[ωB97X-D3(BJ)] an intermediate of the gas-phase protolysis TaI5 + N2H4 → Ta(NH2NH)I4 + HI, singlet, whose only reacting bonds are the old H-N and the new Ta-N: r(H–I) for the bond made in the reaction = 2.36 Å, Mayer bond order of the H–I bond formed in the reaction = 0.27
[ωB97X-D3(BJ)] an intermediate of the gas-phase protolysis TiI4 + N2H4 → Ti(NH2NH)I3 + HI, singlet, whose only reacting bonds are the old H-N and the new Ti-N: r(H–I) for the bond made in the reaction = 2.32 Å, Mayer bond order of the H–I bond formed in the reaction = 0.29
[ωB97X-D3(BJ)] the gas-phase reaction HfI4 + Si(OH)(NH2)3 → Hf(OSi(NH2)3)I3 + HI, second reactant: a molecular model of a silanol on nitride; surface modeled: silicon nitride: H-I bond length in the second product (bond formed by the reaction) = 1.61 Å, Mayer's bond order for the new hydrogen-iodine bond in the second-listed product = 0.99
[ωB97X-D3(BJ)] the transition state of the gas-phase protolysis NbI5 + HCOOH → Nb(HCOO)I4 + HI, singlet path: bond-forming H···I distance = 1.61 Å, Mayer's bond order for the nascent hydrogen-iodine bond = 0.95
[ωB97X-D3(BJ)] the transition state of the gas-phase protolysis SiH2I2 + CH3OH → SiH2IOCH3 + HI, singlet path: bond-forming H···I distance = 2.21 Å, Mayer's bond order for the nascent hydrogen-iodine bond = 0.26
[ωB97X-D3(BJ)] transition state for protolytic elimination of HI from TiI4 + (CH3)3CNH2 to form Ti((CH3)3CNH)I3 in the gas phase, on the S = 0 spin surface: bond-forming H···I distance = 1.83 Å, Mayer's bond order for the nascent hydrogen-iodine bond = 0.72
[ωB97X-D3(BJ)] transition state for the gas-phase protolysis reaction NbI5 + N2H4 → Nb(NH2NH)I4 + HI, step 2 of 2 on the singlet surface: r(H–I) for the bond made in the reaction = 1.72 Å, Mayer bond order of the H–I bond formed in the reaction = 0.80
[ωB97X-D3(BJ)] the reactant complex of the gas-phase silylation CuI + SiH4 → Cu(SiH3) + HI, singlet: r(H–I) for the bond made in the reaction = 3.98 Å, Mayer bond order of the H–I bond formed in the reaction = 0.00
[ωB97X-D3(BJ)] gas-phase abstraction CuI + H → Cu + HI: H-I bond length in the second product (bond formed by the reaction) = 1.61 Å, Mayer's bond order for the new hydrogen-iodine bond in the second-listed product = 0.99
[ωB97X-D3(BJ)] gas-phase association complex of HfI4 and Si(OH)(NH2)3 preceding formation of Hf(OSi(NH2)3)I3 with loss of HI, singlet; second reactant: a molecular model of a silanol on nitride; surface modeled: silicon nitride: r(H–I) for the bond made in the reaction = 3.42 Å, Mayer bond order of the H–I bond formed in the reaction = 0.00
[ωB97X-D3(BJ)] transition state for the gas-phase protolysis reaction NbI5 + HCl → NbClI4 + HI, on the S = 0 spin surface: bond-forming H···I distance = 1.80 Å, Mayer's bond order for the nascent hydrogen-iodine bond = 0.56
[ωB97X-D3(BJ)] an intermediate of the gas-phase protolysis NbI5 + N2H4 → Nb(NH2NH)I4 + HI, singlet, whose only reacting bonds are the old H-N and the new Nb-N: r(H–I) for the bond made in the reaction = 2.38 Å, Mayer bond order of the H–I bond formed in the reaction = 0.25
[ωB97X-D3(BJ)] the transition state of the gas-phase reaction HfI4 + Si(NH2)(OSiH3)3 → Hf(NHSi(OSiH3)3)I3 + HI, singlet path; second reactant: a molecular model of an amino group on oxide; surface modeled: silicon oxynitride (remark: another of the model's groups binds in the highest saddle, which may lie too low): bond-forming H···I distance = 1.66 Å, Mayer's bond order for the nascent hydrogen-iodine bond = 0.81
[ωB97X-D3(BJ)] transition state for the gas-phase protolysis reaction TaI5 + CH3OH → Ta(CH3O)I4 + HI, on the S = 0 spin surface: bond-forming H···I distance = 1.74 Å, Mayer's bond order for the nascent hydrogen-iodine bond = 0.72
[ωB97X-D3(BJ)] gas-phase reaction HfI4 + B(OH)(OSiH3)2 → Hf(OB(OSiH3)2)I3 + HI, second reactant: a molecular model of boron's hydroxyl; surface modeled: silica: H-I bond length in the second product (bond formed by the reaction) = 1.61 Å, Mayer's bond order for the new hydrogen-iodine bond in the second-listed product = 0.99
[ωB97X-D3(BJ)] the reactant complex of the gas-phase protolysis TiI4 + HN(CH3)2 → Ti(N(CH3)2)I3 + HI, singlet: r(H–I) for the bond made in the reaction = 3.10 Å, Mayer bond order of the H–I bond formed in the reaction = 0.00
[ωB97X-D3(BJ)] first-order saddle point along the gas-phase silylation pathway from HfI4 + SiH4 to Hf(SiH3)I3 + HI, on the S = 0 spin surface: bond-forming H···I distance = 1.66 Å, Mayer's bond order for the nascent hydrogen-iodine bond = 0.77
[ωB97X-D3(BJ)] transition state for the gas-phase protolysis reaction TiI4 + N2H4 → Ti(NH2NH)I3 + HI, step 2 of 2 on the singlet surface: r(H–I) for the bond made in the reaction = 1.79 Å, Mayer bond order of the H–I bond formed in the reaction = 0.72